Simulation summary

orthorhombic La2PdPtGe4 (Amm2) was studied in r2SCAN meta-GGA, where its volume per atom equals 21.2 Å3/atom.
Within r2SCAN meta-GGA, cubic ScCo4Al (F-43m) is found to have a Sc 3d orbital occupancy per atom of 2.1, a normalized first moment of the occupied Sc 3d projected density of states about EF of -2.46 eV, a Co 3d orbital occupancy per atom of 7.8, a normalized first moment of the occupied Co 3d projected density of states about EF of -2.75 eV, an Al 3p orbital occupancy per atom of 2.6 and a normalized first moment of the occupied Al 3p projected density of states about EF of -3.58 eV.
CeThN2Te (I4mm) was studied in r2SCAN meta-GGA, where its formation energy from the elements equals -1.93 eV/atom.
Within r2SCAN+rVV10, orthorhombic Ca2MgBi2 (Ibam) is found to have a c-axis hole effective mass of 0.29 m_e, a hole effective mass along [010] of 0.40 m_e and a hole effective mass along the a axis of 1.2 m_e.
tetragonal NiRh2Pt9 (P4/mmm) was studied in r2SCAN meta-GGA, where its volume per atom equals 14.8 Å3/atom.
Within r2SCAN meta-GGA, monoclinic Sc8Ag2Sn (C2/m) (remark: metallic, and in good metals electrons carry most of the heat) is found to have a ratio of bulk modulus to shear modulus of 1.99, a vl of 4.95 km s⁻¹, a vt of 2.71 km s⁻¹, an average sound velocity of 3.03 km s⁻¹, a θ_Debye of 319 K and a κ_min of 0.72 W/(m·K).
ZnNiO2 (R-3m) was studied in r2SCAN+U, where its formation energy from the elements equals -1.41 eV/atom.
Within r2SCAN meta-GGA, monoclinic RhCu3Zn6 (P21/m) is found to have a Rh 4d orbital occupancy per atom of 8.8, a normalized first moment of the occupied Rh 4d projected density of states about EF of -2.39 eV, a Cu 3d orbital occupancy per atom of 9.8, a normalized first moment of the occupied Cu 3d projected density of states about EF of -3.44 eV, a Zn 3d orbital occupancy per atom of 10 and a normalized first moment of the occupied Zn 3d projected density of states about EF of -7.71 eV.